Compound; Symmetry; System; Theory; Computed electronic band gap [eV]
La2Co2ZnCd; P-3m1; -; r2SCAN+rVV10; 0.00
In6P3AsSb2; P3m1; +1% uniaxial strain along [0001]; r2SCAN; 0.00